Simulation summary

Within PBE, In4AlPAs4 (space group Cm) is found to have a volume of 28 Å³/atom.